DFT results

According to transition-state theory on optB88-vdW//r2SCAN+rVV10 (no better than guessing on published processes), the initial uptake of HfCl4 after the inhibitor aniline (100 Pa; a full layer wherever it stays) on bare NiAl(110) versus amorphous SiO2 with 4.1 OH per nm² (precursor at 10 Pa) (remark: r2SCAN+rVV10 missed its lab check on sticking probabilities; first steps on ideal surfaces, not a film's selectivity; one patch of a glass that a learned potential made; the limits are for a further step that takes 1 s or no time; the slab has a lower form; this approach missed its lab check on selectivity; uptake on NiAl(110) may be too high) has a lower limit of log10 of the uptake rate on NiAl(110) over that on SiO2 (150 °C) of -20.0, a lower limit of log10 of the uptake rate on NiAl(110) over that on SiO2 (250 °C) of -7.6, a lower limit of log10 of the uptake rate on NiAl(110) over that on SiO2 (350 °C) of -8.9, a upper limit of log10 of the uptake rate on NiAl(110) over that on SiO2 (150 °C) of -14.6, a upper limit of log10 of the uptake rate on NiAl(110) over that on SiO2 (250 °C) of 0.0 and a upper limit of log10 of the uptake rate on NiAl(110) over that on SiO2 (350 °C) of 0.1.